First-principles data

| Crystal | Space group | System | Theory | Remark | Result |
|---|---|---|---|---|---|
| tetragonal magnesium sulphate (1 0 0) surface | I4_1/amd, no. 141 | t_film = 9.9 Å | DFT (LDA) | - | ionization energy 7.97 eV |
| tetragonal Ga3Ti2 (1 0 0) surface | P4/m, no. 83 | t_film = 21.7 Å | vdW-DF3-opt1 | - | work function 4.21 eV |
| orthorhombic Al4CuAgPtNi | Pmm2, no. 25 | - | EAM (force field) | - | cell volume per atom 14.9 Å³/atom |
| HfTiTe6 | P1 | - | HSE06+D3(BJ) | doubtful: it includes the strain energy of another functional's geometry | HfTe3–TiTe3 mixing energy (P21/m endmembers as reference) 6.601 meV per atom |
| K2NaI3 | Immm | (100) surface, 4.8 Å film | DFT-PBEsol | - | EA 1.94 eV |
| monoclinic yttrium sesquiselenide | C2/m, no. 12 | neutral Y monovacancy (site 3 of 3), Y-rich limit, 30-atom supercell | hybrid DFT (HSE06) | doubtful: it includes the strain energy of another functional's geometry | E_form 8.03 eV |
| trigonal AgPt2Mg6 | P-3m1, no. 164 | - | EAM (force field) | without LO-TO splitting | highest optical phonon frequency at Γ 337 cm^-1 |
| rhombohedral Co7Hf4Ge3Si3 | R3m, no. 160 | neutral Co monovacancy (6-fold site), 34-atom host supercell | DFT (r2SCAN) | - | mean density of states in a window of roughly ±0.4 eV centred on EF 0.424 states/eV per atom |
| Ga6NAs4Sb | Cm | neutral As vacancy (site 4 of 4), 36-atom cell | DFT-PBEsol | - | mean density of states in a window of roughly ±0.4 eV centred on EF 0.156 states/eV per atom |
| Cu3AsS4 | Pmn21 | Te substituting for Cu (site 2 of 2), 1 in 12 | DFT (r2SCAN) | - | mean density of states in a window of roughly ±0.4 eV centred on EF 0.267 states/eV per atom |
| orthorhombic Ru2YGeC | Cmcm, no. 63 | neutral C interstitial, 30-atom supercell, referenced to the pure elements | DFT-PBEsol | - | E_form 1.61 eV |
| tetragonal AuLa2LiO2Te2 | P-4m2, no. 115 | neutral Au antisite on the Te site, 32-atom host supercell | mTASK | - | calculated widest gap in the density of states around EF 0.521 eV; calculated HOMO-LUMO energy gap ΔEHL 0.000 eV |